Simulation summary

Al2PBi (space group No. 166) was studied in r²SCAN, where its total density of states (TDOS) at EF equals 0.382 states/eV per atom and its average vF equals 9.897 10⁵ m/s.
WReO6 (space group No. 123) was studied in GGA-PBEsol, where its total density of states (TDOS) at EF equals 0.159 states/eV per atom.
HfAlN (space group No. 31) was studied in GGA-PBEsol, where its total density of states (TDOS) at EF equals 0.323 states/eV per atom.
Hg2TeS (space group R-3m) was studied in revPBE, where its total density of states (TDOS) at EF equals 0.544 states/eV per atom.